With transition-state theory on rev-vdW-DF2//r²SCAN+rVV10, we obtain for the reaction MoCl5 → MoCl4* + Cl* at a full inhibitor layer of (dimethylamino)trimethylsilane (bound by SiMe3(NMe2) + H* → SiC3H9* + C2H7N; 2.5 per nm²), less one molecule per cell, on amorphous HfO2 with 6.7 OH per nm² (1.19 nm² cell, gas at 10 Pa) (remark: not checked against measurements; one patch of a glass that a learned potential made; with estimated vibrations) a log10 of the rate constant from the adsorbed state in s⁻¹ at 400 °C of 0.5.
Calculations on CH2 on Ir(111) with 7.8 preadsorbed CO per nm² (1.03 nm² cell) with optB88-vdW//rev-vdW-DF2 (remark: the same calculation in rev-vdW-DF2 missed its lab check on clean surfaces; the layer rearranges into a higher form than its reference, and a lower one may exist; an adsorbed state may be short-lived) yield an adsorption energy difference from the bare surface (positive if weaker) of 0.41 eV.